TASK gives a Ge dangling bond (backed by two Si and one Ge) with added OH near the interface of SiO2 on relaxed Si0.25Ge0.75(001) (0.9 Å into the Si0.25Ge0.75 from interface 1) (remark: one site in one model; one charge is only metastable; a lower structure may be missing; the passivant also bonds to other atoms; its rebonding leaves an atom further out short of a bond; the same calculation in HSE06 missed its lab check) a (+2/+1) charge transition level above the VBM of Si₀.₂₅Ge₀.₇₅ of -0.40 eV, a (+2/0) charge transition level above the VBM of Si₀.₂₅Ge₀.₇₅ of -0.77 eV and a (+1/0) charge transition level above the VBM of Si₀.₂₅Ge₀.₇₅ of -1.14 eV.